Calculated properties

| compound | system | method | remark | initial-state Zn 1s core-level shift (CLS) from the mean Zn binding energy in the defect-free film [eV] | initial-state chemical shift of the Zn 1s XPS binding energy from the same atom's defect-free value [eV] |
|---|---|---|---|---|---|
| am-InGaZnO4 | Zn atom (neighbours O at 1.97, 1.97, 1.97 and 1.99 Å; nearest metal Ga at 2.95 Å; 2.4 Å from the defect) at interstitial H (charge +1; as a hydroxyl; nearest metals Ga at 2.3 Å, Zn at 2.4 Å, Zn at 2.6 Å, In at 2.8 Å and In at 2.8 Å) | r²SCAN | not checked against measurements; a learned potential made the glass; includes a lasting rearrangement of the glass; without the cell's charged background, about 0.2 eV higher per unit of positive charge; with the core hole its sign may differ | -0.14 | -0.88 |